crystal	space group	case	method	remark	result	expt.
rhombohedral CsI6In2La	R3	ε_biax = +1.6% in the (0001) plane	HSE06	-	calculated E_gap 3.14 eV	-
monoclinic Ba2CaPbTe4	P2/m	-	r²SCAN	-	calculated density 5.532 g/cm³; average nearest-neighbour interatomic distance 3.326 angstrom; unit cell dimension a 8.273 angstrom; unit cell dimension b 4.781 angstrom; unit cell dimension c 8.305 angstrom; conventional unit-cell parameter β 109.4 deg	-
NbAu5	Cmmm	-2.4% uniaxial strain along [001], other dimensions held	GGA-PBEsol	without LO-TO splitting	ω_max(Γ) 182 cm⁻¹	-
CaMo2O5	Pmmn	on the lattice of CaV2O5	r²SCAN	-	lowest q = 0 optical phonon frequency ν_opt (minus sign if imaginary) -132.5 cm⁻¹	-
Ga2SiS	I-42d	-	PET-OMAD-S+D3(BJ) (machine-learned potential)	-	elastic stiffness constant C44 43.03 GPa; Poisson's ratio from the Hill-averaged bulk and shear moduli 0.290; polycrystalline longitudinal sound velocity 5.300 km s⁻¹; transverse elastic wave velocity in the polycrystal 2.884 km s⁻¹; Debye temperature from elastic wave velocities 349.0 K	-
trigonal Al2AsIn2Sb3	P3m1	-	GGA-PBEsol	-	calculated E_gap 0.00 eV	-
La2Al2S	C2/m	-	HSE06	-	mean density of states in a window of roughly ±0.4 eV centred on EF 0.297 states/eV per atom; maximum phonon frequency at Γ (simulation cell) 418.6 cm⁻¹	-
orthorhombic AlSc2Si	Pmma	-	GGA-PBEsol	-	cell volume per atom 17.9 Å3/atom	-
tetragonal P2Si2TaV	P4mm	lattice fixed to that of TaVSi2As2	AM05	-	calculated E_gap 0.00 eV	-
tetragonal CuHfZr	I4mm	-	TM	doubtful: it includes the strain energy of another functional's geometry	formation energy from the elements -0.13 eV per atom	-
cubic Cu5Y	F-43m	-	HSE06	-	mean density of states in a window of roughly ±0.2 eV centred on EF 0.457 states/eV per atom	-
Al2B3N5	Imm2	+1% biaxial strain in the (001) plane	r²SCAN	-	longest Al bond length in the first coordination shell 1.875 angstrom; strain perpendicular to the (001) plane -0.679 %	-
orthorhombic CaClCsI3Rb	Imm2	-	MS2	-	calculated E_gap 4.71 eV	-
tetragonal BaTe4Tl2	P4/nbm	-	PBEsol+D3(BJ)	doubtful: it includes the strain energy of another functional's geometry	formation energy from the elements -0.46 eV per atom	-
tetragonal C4CaHgN4S4	I-4	-	HSE06	doubtful: it includes the strain energy of another functional's geometry	formation energy from the elements -0.10 eV per atom	-
monoclinic BrCsF2Sn	Cm	-	DD-PBE0	-	calculated E_gap 5.09 eV	-
rhombohedral Ga4Pt2Sc	R-3m	-	r2SCAN+SOC	-	mean density of states in a window of roughly ±0.2 eV centred on EF 0.199 states/eV per atom	-
orthorhombic Pt2Rh	Immm	-	r²SCAN	-	cell volume per atom 14.8 Å3/atom	-
rhombohedral BiFeO3	-	-	LAK	-	magnetic moment 0.00 μ_B/atom	BiFeO3 (perovskite): saturation moment per atom 0.01 μB (in a saturating field, 5 K, weak ferromagnetism of canted antiferromagnet, epitaxial film, SQUID magnetometry)
monoclinic As3PPd2Rb4	Pm	-	r²SCAN	doubtful	static εr 11.0	-
rhombohedral Cd3Mg2SSe4	R3m	-	HSE06	-	formation energy from the elements -1.02 eV per atom	-
MgZrCo	Cmcm	at 3 GPa	r²SCAN	-	longest Mg bond length in the first coordination shell 2.569 angstrom; volume strain εV -3.665 %	-
tetragonal MoNZr	P4/nmm	-	MACE-MPA-0 (machine-learned potential)	-	bulk elastic modulus 265 GPa	-
tetragonal Cd5CoLa	P4/mmm	-	HSE06	doubtful: the cells may be in different spin or electronic states, so their differences needn't come from the stated change; without LO-TO splitting	ω_max(Γ) 168 cm⁻¹	-
monoclinic Li2SSc2Se4Zn	Cm	-	r²SCAN	-	cell volume per atom 24.9 Å3/atom	-
tetragonal Cl4Cs2RbTl	I4/mmm	-	LDA	-	cell volume per atom 34.8 Å3/atom	-
Sr3Ga2Se6	I4/mmm	-	HSE06	-	cell volume per atom 27.6 Å3/atom	-
NaCdP	P63/mmc	-	PET-OMat-S (machine-learned potential)	-	shear modulus (VRH average) 15.40 GPa; Hill-averaged Young's modulus 39.38 GPa; elastic stiffness constant C11 98.11 GPa; elastic stiffness constant C12 54.80 GPa; elastic stiffness constant C13 13.02 GPa; elastic stiffness constant C33 17.83 GPa	-
hexagonal Au2Pd3Sr	P6/mmm	-	MS-B86bl	-	formation energy from the elements -0.48 eV per atom	-
tetragonal PSc2Se	P4/mmm	-	TPSS	-	cell volume per atom 19.5 Å3/atom	-
CuAuIn	Imma	-	BLYP	-	cell volume per atom 21.4 Å3/atom	-
trigonal C4SiTaZr2	P3m1	ε_biax = +1.5% in the (11-20) plane	SCAN	-	mean density of states in a window of roughly ±0.2 eV centred on EF 0.392 states/eV per atom	-